[PBEsol] BaLaPSe (space group R3m), in the unit cell of SrLaPSe: electron band mass = 0.31 m_e
[LDA] α-CsPbI3 (space group Pm-3m): electron band mass = 0.12 m_e
[PBEsol] In4GaAlP6 (space group Cm): electron band mass = 0.09 m_e
[mTASK] rubidium magnesium antimonide (RbMg4Sb3) (space group P4/mmm), +1% [001] uniaxial strain, lateral dimensions fixed: electron band mass = 0.41 m_e
[LDA] K2SiBr6 (space group I4/m): electron band mass = 0.45 m_e
[PBEsol+SOC] gadolinium scandate (space group P63/mmc): electron band mass = 1.00 m_e
[HISS] C34H44 (space group P-1), 1.5 GPa (remark: doubtful): electron band mass = 2.94 m_e
[LDA] SnSeO (space group P31), -1% equibiaxial strain in (0001): electron band mass = 0.26 m_e
[AM05] orthorhombic perovskite potassium niobate, 2.5 GPa: electron band mass = 0.47 m_e
[r2SCAN+rVV10] C20H18 (space group C2), (001) biaxial strain, ε∥ = +3.6%, ε⊥ = 0: electron band mass = 3.99 m_e
[PBEsol] lanthanum yttrium aluminum oxide (LaYAl2O6) (space group P4/mmm): electron band mass = 0.49 m_e
[vdW-DF-C09] Li2PdS2 (space group Cmc21): electron band mass = 0.72 m_e